First-principles data

formula  space group  system  method  remark  result
RuCl4* + AlH2* → AlH2Cl* + RuCl3* step on the (110) surface of RuAl with mixed Al/Ru termination  -  -  rev-vdW-DF2  this method missed its lab check; further bonds break past the saddle  barrier height from the separately adsorbed reactants 0.81 eV
hydroxylated α-Al2O3(0001) slab carrying 15.3 bridging OH groups per square nanometer of surface  -  C atom (in a molecule with no bond to the surface; bonded to 3 H and C; one of 2 alike) of intact adsorbed tricarbonyl(2,3-dimethylbutadiene)ruthenium, adsorbed at an areal density of 0.73/nm²  r²SCAN+rVV10  -  distance from C to its nearest bonded H neighbour 1.09 angstrom; longest C–H bond length 1.10 angstrom; C–C bond length 1.50 angstrom; height along the surface normal, measured from the adsorbate-free slab's topmost heavy atom 3.2 angstrom
otherwise H-saturated Si(001)(2×1)  -  reaction Ge2H5* → GeH* + GeH4(g) (elimination from an adsorbed fragment; the group's GeH3 leaves with one of its own H atoms) at the two atoms of one dimer (Ge-Ge2H5 and Ge-H), 2.36 nm² supercell  transition-state theory on ωB97M-V//r²SCAN+rVV10  not checked against measurements; the products lie above the transition state  log k (base 10, s⁻¹) relative to the beginning of the reaction pathway, T = 400 °C 1.3; log k (base 10, s⁻¹) relative to the beginning of the reaction pathway, T = 600 °C 4.0; log k (base 10, s⁻¹) relative to the beginning of the reaction pathway, T = 800 °C 5.7; log k (base 10, s⁻¹) relative to the beginning of the reaction pathway, T = 1000 °C 6.9
otherwise adsorbate-free GaSb(110) surface  -  reaction CH3* + H* → CH4(g) (recombinative desorption) at two bonded surface atoms (Ga-CH3 and Sb-H), 1.58 nm² supercell  ωB97M-V//r²SCAN+rVV10  r2SCAN+rVV10 missed its lab check on barriers  activation energy barrier (Ea) 1.63 eV; Eb,rev referenced to the adsorbed products 2.11 eV
reaction H2* → 2 H* on Al-terminated θ-CuAl2(001) precovered with 4.8 N(CH3)2 per nm²  -  supercell area of 1.46 nm²  harmonic transition-state theory on r²SCAN+rVV10//rev-vdW-DF2  the same calculation in rev-vdW-DF2 missed its lab check on clean surfaces' barriers; the surface itself rearranges; the search may have missed a lower arrangement of the layer  base-10 logarithm of the forward reaction rate constant in s⁻¹ at 200 °C 2.0; base-10 logarithm of the forward reaction rate constant in s⁻¹ at 300 °C 3.3; base-10 logarithm of the forward reaction rate constant in s⁻¹ at 400 °C 4.3; log10 kb (s⁻¹ per site, unit coverages) at 300 °C 5.8; log10(sr) at 300 °C, with sr the reactive sticking coefficient without blocking by the layer -8.7
structurally distorted (100)-oriented cubic TaN with a bare surface  -  surface Ta atom (bonded to 5 N, and to C of the adsorbate; 0.6 Å below the adsorbate-free surface's top heavy atom; one of 2 alike) beside reacted CF2 (split into C (on N and Ta) and 2 × F (on Ta)), adsorbed at an areal density of 0.65/nm²  r²SCAN+rVV10  the thin slab distorts; the surface is metastable, as it has a lower form; other products may be lower  distance from Ta to its nearest bonded N neighbour 2.05 angstrom; longest Ta–N bond length 2.30 angstrom; d(Ta–C_ads) 2.35 angstrom
AlH(CH3)2Cl* + NiCl* → Al(CH3)2Cl* + NiHCl* on Ni2Al3(10-11) (Al termination)  -  -  optB88-vdW//rev-vdW-DF2  the same calculation in rev-vdW-DF2 missed its lab check; no saddle was found on the path  activation energy along the proposed path, from separately adsorbed reactants 0.37 eV
vacancy-compensated Al-doped Hf0.5Zr0.5O2 in the antipolar Pbca structure, 12.5% Al on cation sites, 3.12% V_O on O sites  -  epitaxially strained to the (111) plane of the polar phase at +2% biaxial strain, in its own lowest-energy orientation, single Hf14Zr14Al4O62 SQS  r²SCAN+rVV10  not checked against measurements  total energy minus that of the monoclinic film 38.7 meV per formula unit
gaseous CCl2Br2  -  name: dibromodichloromethane  ωB97M-V//ωB97X-D3(BJ)  -  Br 4p AO contribution to the excess-electron MO (optimized anion) 56 %; C 2p AO contribution to the excess-electron MO (optimized anion) 20 %; C 2s AO contribution to the excess-electron MO (optimized anion) 10 %; Cl 3p AO contribution to the excess-electron MO (optimized anion) 9 %
LaCl3 in its bulk form  P63/m  etch reaction LaCl3(s) + 3 CF3COOH(g) → La(CF3COO)3(g) + 3 HCl(g)  ωB97M-V//r²SCAN+rVV10  only r2SCAN+rVV10 has a lab check's verdict  overall energy of reaction per atom etched 3.18 eV
bare p(2×2) buckled-dimer (100) surface of germanium modified by adding 1.6 oxygen atoms per square nanometer  -  recoil ejection of O from the surface, oxygen at a depth of 0.10 Å from the slab's highest atom, attached through 2 O–Ge bonds, recoiling perpendicularly outward, 0 K, 1.28 nm² cell  RPBE on r²SCAN geometries  the same calculation in r2SCAN missed its lab check on differences between elements' cohesive energies  single-point removal energy of neutral O with no geometry optimization 5.69 eV
MoSi2  P6222  C40 structure, in tension along [2-1-10], other stresses relaxed  DFT-r2SCAN  this method missed its lab check; treated as a metal, though r2SCAN gives it a small gap  ideal tensile strength (ITS, first local maximum in true stress) 32.0 GPa; σ_ideal/E 0.079